Computed values

- GdTaSi in P4/nmm: DFT (r2SCAN) magnetic moment 2.6 μB per atom
- Ag2RhF8 in C2/m: DFT (r2SCAN) magnetic moment 0.0 μB per atom